Simulation summary

r2SCAN+rVV10 predicts that BiCdO₂Cl (P2₁/m) has a density of 6.97 g/cm³, an energy above competing phases of -7 meV/atom and a cohesive energy of 3.61 eV/atom. r2SCAN+U gives CsVF3 (Pm-3m) a density of 5.09 g/cm³ and an energy above competing phases of 11 meV/atom. r2SCAN+U predicts that NaNi2Mo2O10H3 (C2/m) has a density of 4.15 g/cm³ and an energy above competing phases of -29 meV/atom. r2SCAN+rVV10 gives Pb₂CuO₂Br₂ (P2₁/m) a density of 7.48 g/cm³, an energy above competing phases of 93 meV/atom and a cohesive energy of 3.71 eV/atom. r²SCAN predicts that Pt₄AlSi (P4/mmm) has a density of 14.78 g/cm³, an energy above competing phases of -23 meV/atom, a cohesive energy of 6.02 eV/atom and a states at Fermi level of 0.14 per eV per atom. r²SCAN gives NaMnGa₂As (P4/nmm) a density of 4.91 g/cm³, an energy above competing phases of 63 meV/atom, a cohesive energy of 2.94 eV/atom and a states at Fermi level of 0.30 per eV per atom. r2SCAN+rVV10 predicts that CsHgClF2 (P4/mmm) has a density of 6.03 g/cm³ and a cohesive energy of 2.85 eV/atom. r²SCAN predicts that NaErO2 (R-3m) has a density of 6.92 g/cm³ and an energy above competing phases of 6 meV/atom. GGA-PBE predicts that Na2(OH)I (P-1) has a density of 2.35 g/cm³ and a cohesive energy of 3.06 eV/atom. r2SCAN+D4 gives La(OH)₃·H₂O (Pmn2₁) a density of 3.90 g/cm³. r²SCAN predicts that Li₂Mn₄CdP₄ (P222) has a density of 3.90 g/cm³, an energy above competing phases of 21 meV/atom and a cohesive energy of 3.39 eV/atom. r2SCAN+U gives FrPb₂FeO₆ (Pm) a density of 6.46 g/cm³ and an energy above competing phases of 51 meV/atom. r²SCAN gives CoO(OH) (Pmn2₁) a density of 5.62 g/cm³, an energy above competing phases of 15 meV/atom and a cohesive energy of 4.42 eV/atom. In experiments on CoO(OH) (NaHF2 type, R-3m), the density is 4.92 g/cm³ (X-ray density, X-ray powder diffraction). r2SCAN+D4 predicts that SeOBr₂ (Cm) has a density of 3.23 g/cm³ and an energy above competing phases of 50 meV/atom. In experiments on SeOBr2 (monoclinic, P21), the density is 3.5 g/cm³. r2SCAN+rVV10 gives CsScCl₄ (P6̄2m) a density of 2.84 g/cm³, an energy above competing phases of 65 meV/atom and a cohesive energy of 4.18 eV/atom. r2SCAN+rVV10 gives Se₆I₂ (C2) a density of 4.73 g/cm³, an energy above competing phases of 41 meV/atom and a cohesive energy of 2.35 eV/atom. r²SCAN predicts that Ni₃Bi₂Se₂ (R3̄c) has a density of 9.25 g/cm³, an energy above competing phases of 79 meV/atom, a cohesive energy of 3.52 eV/atom and a states at Fermi level of 0.42 per eV per atom. Measurements on Ni3Bi2Se2 (Bi2Ni3S2 type (parkerite), C2/m) find a density of 9.21 g/cm³ (single crystal, X-ray density, X-ray diffraction). r2SCAN+U predicts that Ba₂CoNbO₆ (C2/c) has a density of 6.50 g/cm³ and an energy above competing phases of 16 meV/atom. r2SCAN+rVV10 gives Fe(OH)Cl (P3̄m1) a density of 3.34 g/cm³, an energy above competing phases of 114 meV/atom and a cohesive energy of 3.95 eV/atom. r²SCAN predicts that Nb₃Sb₇ (Im3̄m) has a density of 7.81 g/cm³, a cohesive energy of 3.79 eV/atom and a states at Fermi level of 0.893 per eV per atom. GGA-PBE gives Li₅CuBeO₃(O₂)₄ (Cm) a density of 2.80 g/cm³, an energy above competing phases of 71 meV/atom, a cohesive energy of 3.88 eV/atom and a states at Fermi level of 0.28 per eV per atom. r²SCAN gives KCu₃S₂ (P3̄m1) a density of 3.49 g/cm³, an energy above competing phases of -14 meV/atom and a cohesive energy of 3.67 eV/atom. As measured, KCu3S2 (CsAg3S2 type, C2/m) has a density of 4.46 g/cm³ (X-ray density, X-ray diffraction). r2SCAN+rVV10 predicts that Mn4As2Te (R-3m) has a density of 5.94 g/cm³, an energy above competing phases of 12 meV/atom and a cohesive energy of 3.65 eV/atom. GGA-PBE predicts that FeZrTe (F4̄3m) has a density of 8.09 g/cm³ and a cohesive energy of 5.05 eV/atom. r²SCAN predicts that KMnN₂ (Pnma) has a density of 3.40 g/cm³, an energy above competing phases of 50 meV/atom, a cohesive energy of 3.76 eV/atom and a states at Fermi level of 0.32 per eV per atom. r2SCAN+rVV10 predicts that Th₂N₂Te (I4/mmm) has a density of 9.42 g/cm³, an energy above competing phases of -360 meV/atom and a cohesive energy of 7.08 eV/atom. As measured, it has a density of 9.44 g/cm³ ((Na0.25Bi0.75)2O2Cl type, X-ray density). GGA-PBE predicts that La₃V₄O₁₂ (Im3̄) has a density of 5.91 g/cm³, a cohesive energy of 6.62 eV/atom and a states at Fermi level of 0.34 per eV per atom. r2SCAN+rVV10 predicts that SrRe₂O₈ (I4/m) has a density of 4.47 g/cm³ and a cohesive energy of 5.87 eV/atom. As measured, SrRe2O8 (phase not stated) has a density of 4.95 g/cm³. r²SCAN predicts that Ni₄Sb (I4/m) has a density of 9.78 g/cm³, a cohesive energy of 4.28 eV/atom and a states at Fermi level of 0.79 per eV per atom. r2SCAN+rVV10 predicts that NiPdAs (P6̄2m) has a density of 9.76 g/cm³, a cohesive energy of 4.46 eV/atom and a states at Fermi level of 0.614 per eV per atom. As measured, NiPdAs (majakite) has a density of 10.5 g/cm³ (calculated from cell, X-ray). r²SCAN gives B2 LuZn a density of 9.63 g/cm³, an energy above competing phases of -66 meV/atom, a cohesive energy of 3.28 eV/atom and a states at Fermi level of 0.63 per eV per atom. PBE+U gives Mg₃Mn₂VO₆ (C2/m) a density of 4.41 g/cm³.